{"compound": "a free-standing (001) film of 6 cation layers cut from polar orthorhombic (Pca21) Hf0.5Zr0.5O2", "system": "polar axis c, Hf and Zr in alternate planes, with 1 × (O replaced by NH) on each face per 26 Å² cell, faces named by its polarization as cut", "method": "r2SCAN+rVV10", "remark": "not checked against measurements; the film left that phase as it relaxed, and what it became depends on the search; sensitive to the arrangement of H; the k-mesh can miss a band edge", "ionisation potential at the positive polar surface [eV]": 5.80, "ionisation energy I of the surface with negative bound charge [eV]": 5.48, "electron affinity (EA) on the face with positive polarisation charge [eV]": 2.56, "electron affinity χ of the negatively poled surface [eV]": 2.24, "calculated bandgap (counting any surface states) [eV]": 3.2}
{"compound": "Pca2_1 ZrO2 (101) slab in vacuum (8 cation layers)", "system": "polar axis c, with 1 H2O taken up on each face per 37 Å² cell", "method": "one-shot HSE06 on r2SCAN+rVV10 orbitals and geometries", "remark": "not checked against measurements; it may have no barrier to the lower form; sensitive to the arrangement of H; only metastable; the k-mesh can miss a band edge", "ionisation potential at the positive polar surface [eV]": 5.82, "ionisation energy I of the surface with negative bound charge [eV]": 7.83, "electron affinity (EA) on the face with positive polarisation charge [eV]": 1.88, "electron affinity χ of the negatively poled surface [eV]": 3.90, "calculated bandgap (counting any surface states) [eV]": 3.9}
{"compound": "a free-standing (110) film of 8 cation layers cut from polar orthorhombic (Pca21) HfO2", "system": "polar axis c, with 1 × (O added as a peroxide) on each face per 36 Å² cell", "method": "r2SCAN+rVV10", "remark": "not checked against measurements; the k-mesh can miss a band edge", "ionization potential (IP) at the face with the higher vacuum level [eV]": 6.95, "ionization potential (IP) at the face with the lower vacuum level [eV]": 5.12, "χ (face with higher E_vac) [eV]": 4.00, "lower-vacuum-level-side electron affinity [eV]": 2.17, "calculated bandgap (counting any surface states) [eV]": 3.0}